Computed values

[rev-vdW-DF2] a-SiO₂ (4.1 OH/nm²), band of the antisymmetric Si-Cl stretch of Cl bonded to Si (one mode per cell) at the reacting site before the step O-SiHCl2* + H2O → O-SiHCl(OH)* + HCl (earlier: SiHCl3 binds at O-H and loses Cl as HCl), computational cell 1.5 nm² in area (remark: not checked against measurements; one small patch, and a learned potential made the glass; less sure, as it couples to atoms that were held): integrated IR absorption intensity per cell, polarised along the surface normal = 36 km/mol
[r2SCAN+rVV10] Si₂N₂O (amorphous surface, NH₂: 1.7 nm⁻², OH: 3.4 nm⁻², NH: 3.4 nm⁻²), band of the rock of NH2 bonded to Si (mixed with the bend of OH bonded to Si; the lower in wavenumber of 2 such; one mode per cell), computational cell 1.2 nm² in area (remark: not checked against measurements; one small patch, and a learned potential made the glass): integrated IR absorption intensity per cell, polarised along the surface normal = 15 km/mol
[rev-vdW-DF2] β-Si₃N₄(0001) with surface densities of 6.0 nm⁻² for NH₂ and 6.0 nm⁻² for NH, band of the antisymmetric N-H stretch of weakly hydrogen-bonded NH2 bonded to Hf and Si (one mode per cell) at the reacting site after the step N-H* + Hf(OMe)4 → N-Hf(OMe)3* + MeOH, computational cell 1.5 nm² in area (remark: not checked against measurements; the product may have lower forms): integrated IR absorption intensity per cell, polarised along the surface normal = 3.0 km/mol
[PBEsol] (110)-oriented silicon with hydrogen surface termination outside the reaction site, band of the umbrella of CH3 bonded to Si (one mode per cell) at the reacting site before the step SiH2CH3* → SiH* + CH4(g) (at two bonded surface atoms (Si-SiH2CH3 and Si-H)), computational cell 1.3 nm² in area (remark: not checked against measurements): integrated IR absorption intensity per cell, polarised along the surface normal = 3.9 km/mol
[PBEsol] Ge(100)-(2×1), with one H on each dimer atom, band of the symmetric C-H stretch of CH2 bonded to C and N (2 modes per cell) at the reacting site after the step Ge-H* + Hf(NEtMe)4 → Ge-Hf(NEtMe)3* + HNEtMe, 1.3 nm² cell (remark: not checked against measurements; the product may have lower forms): integrated IR absorption intensity per cell, polarised along the surface normal = 6.9 km/mol
[rev-vdW-DF2] hydroxylated monoclinic HfO2(-111), with 2.3 terminal OH and 2.3 bridging OH per nm², band of the rock of CH3 bonded to O (6 modes per cell) at the reacting site after the step O-H* + Hf(OMe)4 → O-Hf(OMe)3* + MeOH, 1.3 nm² cell (remark: not checked against measurements; the product may have lower forms): integrated IR absorption intensity per cell, polarised along the surface normal = 8.0 km/mol
[PBEsol] hydroxylated α-Al₂O₃(0001) surface with 15.3 bridging OH groups per nm², band of the bend of OH bonded to two Al (the 2nd highest in wavenumber of 4 such; 2 modes per cell) at the reacting site before the step O-H* + SiMe3Cl → O-SiMe3* + HCl, computational cell 1.4 nm² in area (remark: not checked against measurements; rough, from few k-points): infrared intensity per cell, sum of the two in-plane polarizations = 300 km/mol
[PBEsol] hydroxylated (111) facet of bixbyite-structured In₂O₃ with 3.4 bridged OH groups/nm², band of the bend of OH bonded to three In (the higher in wavenumber of 2 such; one mode per cell) at the reacting site before the step O-H* + MoO2Cl2 → O-MoO2Cl* + HCl, computational cell 1.8 nm² in area (remark: not checked against measurements; rough, from few k-points): infrared intensity per cell, sum of the two in-plane polarizations = 160 km/mol
[rev-vdW-DF2] bare Ru(0001), band of the symmetric Ru-O stretch of O bonded to three Ru (one mode per cell) at the reacting site after the step MoO2Cl2 → MoOCl2* + O*, 1.0 nm² cell (remark: not checked against measurements; the product may have lower forms): integrated IR absorption intensity per cell, polarised along the surface normal = 1.8 km/mol